We ran r2SCAN on triclinic Cd2 Cu1 O8 P2 in P-1, No. 2 and found that its electron mass (along a) is 15 m_e. We ran r²SCAN+U on K2NiPuO6 in I4/mmm and found that its electron mass (in the ab plane) is 2.1 m_e. We ran r²SCAN+U on triclinic Co1 Cs1 O8 S2 in P-1, No. 2 and found that its electron mass (at 3° from [110]) is 32 m_e. When Na5CuF8 in Cmmm is calculated with r2SCAN, the electron mass (along b) is 43 m_e and the electron mass (along a) is 44 m_e.